Computed values

Formula, Symmetry, Theory, Remark, K/G, Longitudinal speed of sound [km/s], Shear wave velocity [km/s], Average elastic wave velocity v_m [km/s], Debye characteristic temperature [K], Theoretical minimum κ_L [W m⁻¹ K⁻¹]
intermetallic Sc3Ru4Al, Pmmm, r²SCAN, "metallic, and in good metals electrons carry most of the heat", 2.39, 5.80, 3.01, 3.36, 402, 1.1
intermetallic CaTi2Pd9, P4/mmm, r²SCAN, "metallic, and in good metals electrons carry most of the heat", 2.37, 4.98, 2.59, 2.90, 346, 0.91
intermetallic ScMgAu2Ga2, P-3m1, r²SCAN, "metallic, and in good metals electrons carry most of the heat", 2.36, 3.93, 2.04, 2.29, 260, 0.65
intermetallic ScMg3Zn8, P3m1, r²SCAN, "metallic, and in good metals electrons carry most of the heat", 1.67, 5.11, 2.95, 3.27, 386, 0.96
CaIn2Si2O8, P21/c, r²SCAN, -, 2.42, 5.60, 2.89, 3.23, 395, 1.1
intermetallic Mg8PdIn2, I4/mmm, r²SCAN, "metallic, and in good metals electrons carry most of the heat", 1.80, 4.82, 2.72, 3.03, 324, 0.74
yttrium gallium oxide Y4Ga2O, I4/mmm, r²SCAN, "metallic, and in good metals electrons carry most of the heat", 1.49, 5.28, 3.14, 3.48, 363, 0.79
lanthanum iron silicide LaFe4Si, Cmmm, r²SCAN, "metallic, and in good metals electrons carry most of the heat", 1.78, 5.28, 2.99, 3.33, 397, 1.0
intermetallic LaY2In9, P4/mmm, r²SCAN, "metallic, and in good metals electrons carry most of the heat", 1.99, 3.64, 2.00, 2.23, 226, 0.49
intermetallic CoNi2Pt6, Fmmm, r²SCAN, "metallic, and in good metals electrons carry most of the heat", 2.44, 4.59, 2.36, 2.64, 327, 0.89
magnesium cobalt oxide Mg2Co3O8, P63mc, r2SCAN+U, -, 2.31, 7.52, 3.94, 4.41, 613, 1.9
YPt7Si2, I4/mmm, r²SCAN, "metallic, and in good metals electrons carry most of the heat", 2.94, 4.42, 2.14, 2.40, 283, 0.76
sodium lead oxide Na4PbO4, P-1, r²SCAN, -, 2.19, 4.29, 2.28, 2.55, 305, 0.79
Nb2CrMn5B2, P4/mbm, r²SCAN, "metallic, and in good metals electrons carry most of the heat", 1.14, 6.18, 3.94, 4.33, 566, 1.5
intermetallic Ta3Fe, Pm-3n, r²SCAN, "metallic, and in good metals electrons carry most of the heat", 2.10, 4.58, 2.47, 2.76, 323, 0.82
intermetallic Mn6CoRu, Cmmm, r²SCAN, "metallic, and in good metals electrons carry most of the heat", 1.55, 5.38, 3.17, 3.51, 440, 1.2